Simulation summary

At the optB88-vdW level, a sheet of beta-CdH2O2 (number of layers: 2) shows an electron affinity of 2.5 eV.

Experiment gives PbI2 (trigonal, P-3m1) a formation enthalpy of -175.5 kJ/mol (298 K). According to r²SCAN+rVV10, 6R-lead iodide has an energy of formation of -1.0 eV/atom.

According to rev-vdW-DF2, MoSeTe [P-3m1, trigonal] has a lattice constant a of 3.418 Å and a lattice constant c of 13.56 Å.

At the PBE+D3(BJ) level, the (11-20) facet of magnesium tin nitride (MgSnN2) [R3m, rhombohedral] (3.4 Å thin film) (remark: doubtful: it includes the strain energy of another functional's geometry) shows a surface energy of 1.4 J/m2.

When undoped WO3 (phase not stated) is measured, the band gap is 2.8 eV (orthorhombic). According to PBE0, N substituting for O in WO3 [Pm-3m] (1 in 24) has a calculated widest gap near the Fermi level of 0.935 eV, a calculated gap between filled and empty levels of 0.000 eV, a net spin moment of the cell of 1 μB and a largest spin moment on one atom of 0.605 μB.

According to PBE+D3(BJ), lead tetrafluoride (PbF4) [I4/mmm, tetragonal] has a mean electron mass of 0.76 m_e.

At the DFT-LDA level, Ga2NP [P3m1, trigonal] (-4.5% biaxial strain in the (0001) plane) shows a density of states within about 0.4 eV of the Fermi level of 0.112 states/eV per atom.

According to PBE+D3(BJ), a neutral native zirconium interstitial in ZrBaTe6 [Amm2, orthorhombic] (supercell of 32 atoms) has a largest shift of a host atom of 2.453 Å.

According to GGA-PBE, ordered Ti0.6Zr0.4N [C2/m, monoclinic] has a volume of 11 Å³/atom.

At the HSE06@PBE level, Rb5H4Cl (001) [I4/mmm, tetragonal] (9.3 Å thin film) shows an ionization energy of 4.3 eV.

Experimentally, LiNbO3 (R3c) has a band gap of 4.2 eV (trigonal, single crystal). At the GGA-PBE level, ferroelectric lithium niobate [R3c, rhombohedral] shows a calculated band gap of 3.4 eV.

According to r²SCAN+D4, Cu3Ba2LuO6 (101) [P4/mmm, tetragonal] (7.2 Å thin film) has a calculated band gap of 0.0 eV.

At the GGA-PBE level, the (100) surface of HfTiN [Pmn21] (6.3 Å film) shows a mean distance to the nearest neighbour of 2.040 Å, a distance between the film's outermost nuclei of 4.626 Å and a shortest distance between two atoms of 1.910 Å.

According to r2SCAN meta-GGA, ZrTiCrN3 (010) [Imm2, orthorhombic] (6.6 Å thin film) has a net moment of 0.4 μB/atom.

At the GGA-PBE level, ordered Sn0.25Ge0.75O2 [C2/m, monoclinic] shows a hole mass (harmonic mean over directions) of 1.403 m_e.

According to r²SCAN+rVV10, the (100) surface of BaFe2S4 [I4/m] (3.6 Å film) (remark: doubtful) has a density of states within about 0.2 eV of the Fermi level of 1.343 states/eV per atom.

According to r2SCAN meta-GGA, Zn2Mg2Si4P3N5 [P1, triclinic] (remark: doubtful: it includes the strain energy of another functional's geometry) has an energy of mixing from MgZnSi2N4 and MgZnSi2P4 in the P21 structure of 100.1 meV/atom.

At the SevenNet-l3i5 (machine-learned potential) level, ordered K0.5Na0.5BiHf2O6 [Pmm2, orthorhombic] (remark: doubtful: the cell and its end members may not have kept one structure) shows an energy of mixing from KBiHf2O6 and NaBiHf2O6 in the Amm2 structure of 0.297 meV/atom.

At the PET-OMat-S (machine-learned potential) level, Ni5Te8 [P-3m1, trigonal] shows an elastic constant C44 of 27.32 GPa and a Poisson's ratio (Hill average) of 0.294.

At the GGA-PBE level, the (010) facet of lanthanum tantalate (LaTaO4) [Cmc21, orthorhombic] (7.3 Å thin film) (remark: doubtful: it includes the strain energy of another functional's geometry) shows a surface energy of 0.7 J/m2.

At the GGA-PBEsol level, fluorine at the oxygen position (site 3 of 5) in HfNb3O8 [Immm, orthorhombic] (1 in every 16 substituted) shows a density of states within about 0.4 eV of the Fermi level of 0.309 states/eV per atom.

At the GGA-PBE level, a sheet of GeSb2SeTe3 (remark: doubtful) shows an ionization energy of 4.3 eV.

At the DFT-LDA level, Ge substituting for Ga (site 3 of 6) in Ga3N2P [P3m1] (1 in 18) (remark: doubtful: it includes the strain energy of another functional's geometry) shows a substitution energy of 0.9 eV.

According to r2SCAN meta-GGA, Zn3Cd3TeS2Se3 (10-10) [P31m, trigonal] (18.9 Å thin film) has a calculated smallest direct gap of 1.830 eV.